DFT results

## Ba6Au3Sn [#11]
r2SCAN results
theoretical band gap with SOC: 0.00 eV